Compound  System  Method  Remark  Result
SiBrI3 adsorbed on Si-terminated Mo3Si(110)  -  rev-vdW-DF2  this method missed its lab check  E_ads (negative if bound) -2.49 eV; formation energy ΔE_f with respect to gaseous HBr, SiH4, HI and H2 -5.23 eV
CO2 on a Si(100)-(2×1) slab whose dimers each hold one OH and one H, with all OH on the same side of the row  coverage 0.85 per nm², intact  RPBE-D3//r²SCAN+rVV10  not checked against measurements; at best metastable, as a reacted form is lower in r2SCAN+rVV10  adsorption energy E_ads (negative = exothermic) -0.23 eV
H2S adsorbed on hydroxylated α-Al2O3(0001), with 15.3 bridging OH per nm²  coverage 0.73 per nm², intact  HSE06-D3//r²SCAN+rVV10  not checked against measurements  adsorption energy E_ads (negative = exothermic) -0.47 eV
AlH2F on Ru(0001)  -  optB88-vdW//rev-vdW-DF2  the same calculation in rev-vdW-DF2 missed its lab check  E_ads (negative if bound) -3.36 eV; formation energy (reference species: Al(s), HF(g), H2(g)) -4.03 eV
adsorbed HCOOH on a fluorinated monoclinic HfO2 (-111) surface carrying 18.3 F atoms per nm²  coverage 0.76 per nm², intact  HSE06-D3//r²SCAN+rVV10  not checked against measurements; the surface is metastable, as it has a lower form; a bond of the surface opens  adsorption energy E_ads (negative = exothermic) -1.26 eV
benzaldehyde adsorbed on bare β-Mo2N(001)  coverage 0.69 per nm², intact  rev-vdW-DF2  the same calculation in r2SCAN+rVV10 missed its lab check; the surface is metastable, as it has a lower form  adsorption energy E_ads (negative = exothermic) -3.67 eV
EtOH adsorbed on bare β-Si3N4(0001)  coverage 0.67 per nm², intact  CCSD(T)-corrected RPA+rSE//r²SCAN+rVV10  not checked against measurements; the surface is metastable, as it has a lower form; at best metastable, as a reacted form is lower in r2SCAN+rVV10  adsorption energy E_ads (negative = exothermic) -0.40 eV
atomic F adsorbate on the NiSi2(111) surface with Si termination  -  optB88-vdW//rev-vdW-DF2  the same calculation in rev-vdW-DF2 missed its lab check  E_ads (negative if bound) -5.40 eV; energy of formation from HF(g) and H2(g) -1.61 eV